DFT results

G0W0 from r2SCAN, before the exciton predicts that PbGeO3 in R-3, rhombohedral has a computed fundamental gap from G0W0 without electron–hole interaction of 4.74 eV.

G0W0 from r2SCAN, before the exciton gives alpha-Al2O3 a computed fundamental gap from G0W0 without electron–hole interaction of 9.70 eV.

G0W0 from r2SCAN, before the exciton predicts that MgAl2GeN4 in I-42m, tetragonal has a computed fundamental gap from G0W0 without electron–hole interaction of 5.41 eV.

G0W0 from r2SCAN, before the exciton gives Ba2AuTaO6 in P21/m, monoclinic a computed fundamental gap from G0W0 without electron–hole interaction of 2.02 eV.

G0W0 from r2SCAN, before the exciton gives tetragonal double perovskite Ba2HoTaO6 (remark: 4f levels left out) a computed fundamental gap from G0W0 without electron–hole interaction of 5.61 eV.

G0W0 from r2SCAN, before the exciton gives B20 RuSi a computed fundamental gap from G0W0 without electron–hole interaction of 0.44 eV.

G0W0 from r2SCAN, before the exciton gives CaRh2O4 in Pnma, orthorhombic a computed fundamental gap from G0W0 without electron–hole interaction of 2.24 eV.

G0W0 from r2SCAN, before the exciton predicts that Tl2Ti4O9 in C2/m has a computed fundamental gap from G0W0 without electron–hole interaction of 4.72 eV.

G0W0 from r2SCAN, before the exciton gives Ca2ZnO3 in Cmc21, orthorhombic a computed fundamental gap from G0W0 without electron–hole interaction of 4.65 eV.

G0W0 from r2SCAN, before the exciton gives tetragonal double perovskite Sr2CdWO6 a computed fundamental gap from G0W0 without electron–hole interaction of 4.94 eV.

G0W0 from r2SCAN, before the exciton predicts that Ba3SiO5 in I4/mcm, tetragonal has a computed fundamental gap from G0W0 without electron–hole interaction of 5.76 eV.

G0W0 from r2SCAN, before the exciton gives Bi3SbO7 in P-1, triclinic a computed fundamental gap from G0W0 without electron–hole interaction of 3.85 eV.

G0W0 from r2SCAN, before the exciton gives Zn(N3)2 in C2, monoclinic a computed fundamental gap from G0W0 without electron–hole interaction of 6.70 eV.

G0W0 from r2SCAN, before the exciton predicts that Te2SO7 in Pmn21, orthorhombic has a computed fundamental gap from G0W0 without electron–hole interaction of 5.78 eV.

G0W0 from r2SCAN, before the exciton gives cubic BaZrO3 in Pm-3m, cubic a computed fundamental gap from G0W0 without electron–hole interaction of 5.16 eV.

G0W0 from r2SCAN, before the exciton predicts that BaZrTe3 in Pnma, orthorhombic has a computed fundamental gap from G0W0 without electron–hole interaction of 0.17 eV.